## tavorite-type LiMn(PO4)F
r2SCAN+U results
volume per atom: 10.8 Å³/atom

## orthorhombic InWO4 (space group Cmmm, orthorhombic), v_O (q = 0) center, O-rich
r2SCAN meta-GGA results
ΔEf: 4.72 eV

## indium monoarsenide (InAs), Co_In center
r2SCAN+rVV10, against HSE06's band edges results
acceptor level above the VBM: 0.12 eV
depth of the deepest CTL from the closest band edge: 0.12 eV

## Ba3AlSb3 (space group Cmce)
r2SCAN meta-GGA results
formation energy: -1.14 eV/atom

## monoclinic SiPN3 (space group P2_1, monoclinic)
HSE06 hybrid DFT results
theoretical Eg: 5.80 eV

## rock-salt CrN (space group Fm-3m)
r2SCAN+rVV10 results
G: 196 GPa
elastic modulus (E): 475 GPa
expt.: Young's modulus = 400 GPa (B1-NaCl)

## tetragonal ordered W0.5Mo0.5Si2 (space group P4/mmm, tetragonal)
r2SCAN meta-GGA results
density: 8.11 g cm⁻³
E_compound − E_competing phases: 0 meV atom⁻¹
crystal binding energy relative to isolated atoms: 5.76 eV/atom
DOS at EF: 0.07 per eV per atom

## rhombohedral LaAl3Ge3 (space group R-3, rhombohedral)
r2SCAN+rVV10 results
surface energy of the most stable facet and termination: 0.94 J/m2